Task: estimate the a mean-field microkinetic model on r2SCAN+rVV10//rev-vdW-DF2 (worse than guessing on published processes) result for Mo growth on Mo(110) by thermal ALD with (EtCp)2MoH2 as the precursor followed by (CH₃)₂NNH₂ as the co-reactant (doses: 10 Pa for 2 s then 100 Pa for 10 s, with 5 s purges) (remark: this model missed its lab check; the precursor already loosens a ligand as it lands; the model has no sink for the precursor's carbon, so any that stays limits growth; no growth of Mo, with solid C favoured; that may be false, as this functional puts deposition too far uphill).
Answer: net number of Mo atoms deposited per unit area per cycle at 100 °C 0.00 atoms/nm², net number of Mo atoms deposited per unit area per cycle at 200 °C 0.00 atoms/nm², net number of Mo atoms deposited per unit area per cycle at 300 °C 0.00 atoms/nm² and net number of Mo atoms deposited per unit area per cycle at 400 °C 0.00 atoms/nm²

Q: What does a mean-field microkinetic model on RPBE//rev-vdW-DF2 (worse than guessing on published processes) give for thermal-mode ALD of MoSi₂, step 1 Mo(C₆H₆)₂, step 2 SiH₂I₂, on the Si-terminated tetragonal MoSi₂(112) growth surface (doses: 10 Pa for 2 s then 100 Pa for 10 s, with 5 s purges) (remark: this model missed its lab check; the model has no sink for the precursor's carbon, so any that stays limits growth; some by-products' volatility is assumed; saturation is unsure, as dense layers rebuild the surface; no growth of MoSi2; that may be false, as this functional puts deposition too far uphill)?
A: The net number of Mo atoms deposited per unit area per cycle at 400 °C is 0.00 atoms/nm² and the net number of Si atoms deposited per unit area per cycle at 400 °C is 0.00 atoms/nm².

Task: estimate the a mean-field microkinetic model on RPBE//rev-vdW-DF2 (worse than guessing on published processes) result for the thermal ALD cycle MoBr₄ → purge → SiHCl₃ → purge → H₂ → purge for Mo₃Si on the Si-terminated (110) surface of Mo₃Si (doses: 10 Pa for 2 s then 100 Pa for 10 s then 100 Pa for 10 s, with 5 s purges) (remark: this model missed its lab check; growth from the precursor alone may be false; self-limited growth).
Answer: net number of Mo atoms deposited per unit area per cycle at 300 °C 1.0 atoms/nm² and net number of Si atoms deposited per unit area per cycle at 300 °C 0.35 atoms/nm²